DFT results

Br<sub>4</sub>InY [C2/m, monoclinic]
functional: r2SCAN+rVV10 shifted to the HSE06 gap
photon energy at which the direct absorption coefficient reaches 1 μm⁻¹: 3.78 eV
calculated absorption threshold measured from the band-gap energy: 0.85 eV
photon energy at which the direct absorption coefficient reaches 10 μm⁻¹: 4.12 eV
optical absorption coefficient for vertical transitions at a wavelength of 589 nm: 0.00 per μm
ideal solar cell efficiency for a 0.5 μm thick absorber with direct absorption only: 1.6 %

CsF<sub>4</sub>Mn [P4/n, tetragonal]
functional: r2SCAN+U shifted to the HSE06 gap
photon energy at which the direct absorption coefficient reaches 1 μm⁻¹: 3.74 eV
calculated absorption threshold measured from the band-gap energy: 0.08 eV
photon energy at which the direct absorption coefficient reaches 10 μm⁻¹: 3.74 eV
optical absorption coefficient for vertical transitions at a wavelength of 589 nm: 0.00 per μm
ideal solar cell efficiency for a 0.5 μm thick absorber with direct absorption only: 0.4 %

MgBr<sub>2</sub>·6H<sub>2</sub>O [C2/m, monoclinic]
functional: r2SCAN+rVV10 shifted to the HSE06 gap
photon energy at which the direct absorption coefficient reaches 1 μm⁻¹: 5.71 eV
calculated absorption threshold measured from the band-gap energy: 0.09 eV
photon energy at which the direct absorption coefficient reaches 10 μm⁻¹: 6.63 eV
optical absorption coefficient for vertical transitions at a wavelength of 589 nm: 0.00 per μm
ideal solar cell efficiency for a 0.5 μm thick absorber with direct absorption only: 0.0 %

C<sub>5</sub>H<sub>11</sub>NO<sub>2</sub>S [C2/c, monoclinic]
functional: r2SCAN+rVV10 shifted to the HSE06 gap
photon energy at which the direct absorption coefficient reaches 1 μm⁻¹: 5.61 eV
calculated absorption threshold measured from the band-gap energy: 0.58 eV
photon energy at which the direct absorption coefficient reaches 10 μm⁻¹: 6.94 eV
optical absorption coefficient for vertical transitions at a wavelength of 589 nm: 0.00 per μm
ideal solar cell efficiency for a 0.5 μm thick absorber with direct absorption only: 0.0 %

NdAgP4O12 [P21/c]
functional: r2SCAN shifted to the HSE06 gap
remark: 4f levels left out
photon energy at which the direct absorption coefficient reaches 1 μm⁻¹: 6.98 eV
calculated absorption threshold measured from the band-gap energy: 1.25 eV
photon energy at which the direct absorption coefficient reaches 10 μm⁻¹: 8.16 eV
optical absorption coefficient for vertical transitions at a wavelength of 589 nm: 0.00 per μm
ideal solar cell efficiency for a 0.5 μm thick absorber with direct absorption only: 0.0 %

CsF<sub>6</sub>PdSr [Imma, orthorhombic]
functional: r2SCAN shifted to the HSE06 gap
photon energy at which the direct absorption coefficient reaches 1 μm⁻¹: 3.26 eV
calculated absorption threshold measured from the band-gap energy: 0.01 eV
photon energy at which the direct absorption coefficient reaches 10 μm⁻¹: 3.27 eV
optical absorption coefficient for vertical transitions at a wavelength of 589 nm: 0.00 per μm
ideal solar cell efficiency for a 0.5 μm thick absorber with direct absorption only: 2.5 %

C<sub>10</sub>H<sub>10</sub>Br<sub>4</sub> [P2<sub>1</sub>/c, monoclinic]
functional: r2SCAN+rVV10 shifted to the HSE06 gap
photon energy at which the direct absorption coefficient reaches 1 μm⁻¹: 3.94 eV
calculated absorption threshold measured from the band-gap energy: 0.13 eV
photon energy at which the direct absorption coefficient reaches 10 μm⁻¹: 4.08 eV
optical absorption coefficient for vertical transitions at a wavelength of 589 nm: 0.00 per μm
ideal solar cell efficiency for a 0.5 μm thick absorber with direct absorption only: 0.0 %

AgCl<sub>6</sub>CsSn [P312, trigonal]
functional: r2SCAN+rVV10 shifted to the HSE06 gap
photon energy at which the direct absorption coefficient reaches 1 μm⁻¹: 3.55 eV
calculated absorption threshold measured from the band-gap energy: 0.25 eV
photon energy at which the direct absorption coefficient reaches 10 μm⁻¹: 5.22 eV
optical absorption coefficient for vertical transitions at a wavelength of 589 nm: 0.00 per μm
ideal solar cell efficiency for a 0.5 μm thick absorber with direct absorption only: 0.6 %